Calculations on the (10-10) facet of rhombohedral Co1 Ni1 (space group R-3m) (4.2 Å thick film) with AM05 yield a density of states within about 0.2 eV of the Fermi energy of 1.429 states/eV per atom, a near-E<sub>F</sub> spin polarization of -78.21 % and a highest spin magnetic moment among all atomic sites of 1.845 μB.
Calculations on hexagonal ordered W<sub>0.25</sub>Mo<sub>0.75</sub>S<sub>2</sub> (space group P-6m2) with PBEsol0 yield a theoretical widest band gap in the vicinity of the Fermi level of 2.018 eV and a theoretical HOMO-LUMO energy gap ΔE<sub>HL</sub> of 2.018 eV.
Calculations on a neutral vacant Ti site (next to 6 N) in tetragonal C1 Hf1 N3 Ti3 (space group P4/mmm) (32-atom host supercell, chemical potentials taken from the elemental phases) with DFT-PBE yield a defect formation energy of 3.1 eV.
Calculations on the (010) facet of orthorhombic ordered NiSi<sub>0.5</sub>Ge<sub>0.5</sub> (space group Pmc2<sub>1</sub>) (11.3 Å thick film) with DFT-PBEsol yield a γ<sub>surf</sub> of 2.3 J m-2.
With PET-MAD-S 1.6 (machine-learned potential), we obtain for substitutional S on the Sb site in rhombohedral Al1 In1 N1 Sb1 (space group R3m) (site fraction 1/7) a ΔE<sub>sub</sub> of -2.2 eV.
With DFT-PBE, we obtain for the (010) surface of Zr2CN (space group C2/m) (4.9 Å film) a work function φ of 3.2 eV.
With DFT-PBEsol, we obtain for GaSc2AlB2N6 (space group Cm) (remark: doubtful: it includes the strain energy of another functional's geometry) an E<sub>form</sub> of -1.1 eV per atom.
With revPBE+D3(BJ), we obtain for the (11-20) facet of trigonal As1 Ga1 In3 N3 (space group P3m1) (7.1 Å thick film) an IP of 4.5 eV.
Calculations on a (100)-oriented slab of O2 Ti1 (thickness of about 9 Å, with substitution of the outermost O by S) with RPBE yield a conduction band minimum below the vacuum level of 6.0 eV.
With DFT-PBE, we obtain for Heusler LiAg<sub>2</sub>Sn a density of states within about 0.4 eV of the Fermi energy of 0.246 states/eV per atom.
Calculations on a nanosheet of trigonal ordered Ga<sub>0.5</sub>Al<sub>0.5</sub>Te (space group P3m1) (2 monolayers) with PBE+D3 (remark: doubtful) yield a conduction band minimum below the vacuum level of 3.2 eV.
Calculations on monoclinic Al1 Ga2 In1 O6 (space group Cm) with DFT-PBEsol yield a cell volume per atom of 11 Å^3/atom.
With DFT (LDA), we obtain for a nanosheet of rhombohedral Cl1 I1 Ni1 (space group R3m) (1 monolayer) an E<sub>form</sub> of -0.5 eV per atom.
Calculations on the (100) facet of monoclinic Au3 Pd2 (space group C2/m) (4.0 Å thick film) with DFT-PBEsol (remark: doubtful) yield a density of states within about 0.2 eV of the Fermi energy of 0.651 states/eV per atom.
Calculations on the (110) facet of cubic Be1 Co1 Ge1 Ni1 (space group F-43m) (7.7 Å thick film) with DFT-PBE yield a work function φ of 4.9 eV.
With PET-OMat-S (machine-learned potential), we obtain for the (11-20) facet of AlB2-type TaB<sub>2</sub> (space group P6/mmm) (6.2 Å thick film) a γ<sub>surf</sub> of 2.5 J m-2.